Calculations on RuCoNi2 [Cm] with AM05 yield a DOS within ~0.4 eV of E_F of 1.480 states/eV per atom, a spin polarization near E_F of -23.83 % and a highest spin magnetic moment among all atomic sites of 1.356 Bohr magnetons.
Calculations on an ultrathin sheet of TaMoSe4 with r2SCAN (remark: doubtful) yield a DOS within ~0.4 eV of E_F of 0.457 states/eV per atom.
With r2SCAN, we obtain for neutral niobium on the molybdenum site (NbMo) (site 3 of 3) in NbMo3S8 [Pmm2, orthorhombic] (supercell of 24 atoms) (remark: doubtful) a DOS within ~0.4 eV of E_F of 0.346 states/eV per atom.
Calculations on Sn2Si3 [R3m, rhombohedral] with PBEsol yield a DOS within ~0.4 eV of E_F of 0.145 states/eV per atom.
With PBE, we obtain for Si2CGe [P3m1, trigonal] a DOS within ~0.4 eV of E_F of 0.157 states/eV per atom.
Calculations on HgIn2 [I4/mmm] with PW91 yield a DOS within ~0.4 eV of E_F of 0.433 states/eV per atom.
With PBEsol, we obtain for AlB2-type ScB2 a DOS within ~0.4 eV of E_F of 0.287 states/eV per atom.
With PBEsol, we obtain for a silicon dopant on a boron site (SiB) (site 3 of 5) in B5AlSb6 [P3m1, trigonal] (on 1 of 20 sublattice sites) (remark: doubtful) a DOS within ~0.4 eV of E_F of 0.146 states/eV per atom.